* an extra Br atom in amorphous W2N, mean over cells, no tunneling: RPBE + harmonic transition-state theory on rescaled r²SCAN geometries and vibrations (remark: not checked against measurements; a site's energy may be too low, if the glass itself settled; the glass itself settled at a saddle, which makes this unsure; a most stable site has a host atom moved to another place, and a lower one may have been missed; an unconverged hop may be higher; leaves out a cell with no converged saddle; for H in metallic glasses such barriers are mostly above the measured ones; a learned potential made the glass; may be off by several orders of magnitude) log10 of the diffusivity in m²/s (25 °C) -80.4, log10 of the diffusivity in m²/s (100 °C) -65.8, log10 of the diffusivity in m²/s (400 °C) -39.9
* Nb (space group Im-3m), Cl migration by the interstitial mechanism: RPBE + harmonic transition-state theory on rescaled r²SCAN geometries and vibrations (remark: not checked against measurements) log10 of the diffusivity in m²/s (100 °C) -19.8, log10 of the diffusivity in m²/s (400 °C) -14.0, log10 of the diffusivity in m²/s (800 °C) -11.3, activation energy of diffusion (Arrhenius slope at 400 °C) 0.96 eV, log10 of the diffusion prefactor D0 in m²/s (400 °C) -6.8
* Ti (space group No. 194), diffusion of interstitial P, direction of minimum diffusion coefficient: [001]: PBEsol + harmonic transition-state theory on rescaled r²SCAN geometries and vibrations (remark: not checked against measurements; most of the impurity would be trapped at vacancies, so a measured diffusivity would be lower; reaching this path from the most stable site may cost more) log10 of the diffusivity in m²/s (100 °C) -16.1, log10 of the diffusivity in m²/s (400 °C) -11.3, log10 of the diffusivity in m²/s (800 °C) -9.1, activation energy of diffusion (Arrhenius slope at 400 °C) 0.80 eV, log10 of the diffusion prefactor D0 in m²/s (400 °C) -5.3
* one nitrogen atom introduced into the amorphous Ru37Ta37N26 structure, avg. over cells, w/o tunneling: PBEsol + harmonic transition-state theory on rescaled r²SCAN geometries and vibrations (remark: not checked against measurements; exchange with the host's own atoms wasn't searched, and may be easier; for H in metallic glasses such barriers are mostly above the measured ones; a learned potential made the glass; may be off by several orders of magnitude) log10 of the diffusivity in m²/s (25 °C) -41.8, log10 of the diffusivity in m²/s (100 °C) -34.7, log10 of the diffusivity in m²/s (400 °C) -22.1
* N1 Ti2 (space group No. 136), diffusion of interstitial I, least favorable direction for diffusion, contained in the (001) plane: r²SCAN + harmonic transition-state theory (remark: not checked against measurements; the lowest interstitial has a host atom off its site, which may take a high barrier to reach; in the undisturbed crystal it would dissolve less, bind to vacancies more strongly and perhaps move faster; the small cell strains the interstitial, raising its energy; the small cell strains the saddle, raising its energy; one saddle of the network is mostly a move of host atoms, with an assumed prefactor; most of the impurity would be trapped at vacancies, so a measured diffusivity would be lower; reaching this path from the most stable site may cost more) log10 of the diffusivity in m²/s (100 °C) -34.9, log10 of the diffusivity in m²/s (400 °C) -22.3, log10 of the diffusivity in m²/s (800 °C) -16.5, activation energy of diffusion (Arrhenius slope at 400 °C) 2.08 eV, log10 of the diffusion prefactor D0 in m²/s (400 °C) -6.7
* Al (space group No. 225), diffusion of interstitial P: r²SCAN + harmonic transition-state theory (remark: not checked against measurements; the barrier differs much at the rougher settings that chose the path; most of the impurity would be trapped at vacancies, so a measured diffusivity would be lower) log10 of the diffusivity in m²/s (100 °C) -10.7, log10 of the diffusivity in m²/s (400 °C) -9.4, log10 of the diffusivity in m²/s (800 °C) -8.8, activation energy of diffusion (Arrhenius slope at 400 °C) 0.22 eV, log10 of the diffusion prefactor D0 in m²/s (400 °C) -7.7
* C1 W1 (space group No. 187), diffusion of interstitial Ar, minimum-energy state with Ar replacing and expelling an C atom, fastest crystallographic direction, almost isotropic: RPBE + harmonic transition-state theory on rescaled r²SCAN geometries and vibrations (remark: not checked against measurements; the small cell strains the interstitial, raising its energy; the small cell strains the saddle, raising its energy; most of the impurity would be trapped at vacancies, so a measured diffusivity would be lower) log10 of the diffusivity in m²/s (100 °C) -43.9, log10 of the diffusivity in m²/s (400 °C) -27.3, log10 of the diffusivity in m²/s (800 °C) -19.7, activation energy of diffusion (Arrhenius slope at 400 °C) 2.74 eV, log10 of the diffusion prefactor D0 in m²/s (400 °C) -6.8
* Al1 Ti1 (space group No. 123), diffusion of interstitial Ar, direction of minimum diffusion coefficient: [001]: PBEsol + harmonic transition-state theory on rescaled r²SCAN geometries and vibrations (remark: not checked against measurements; run without spin, though r2SCAN would give the crystal moments; most of the impurity would be trapped at vacancies, so a measured diffusivity would be lower; reaching this path from the most stable site may cost more) log10 of the diffusivity in m²/s (100 °C) -24.4, log10 of the diffusivity in m²/s (400 °C) -16.2, log10 of the diffusivity in m²/s (800 °C) -12.4, activation energy of diffusion (Arrhenius slope at 400 °C) 1.37 eV, log10 of the diffusion prefactor D0 in m²/s (400 °C) -6.0